In3Al5N6P2 in P3m1 by PBEsol → N(E) within ~0.4 eV of EF 0.069 states/eV per atom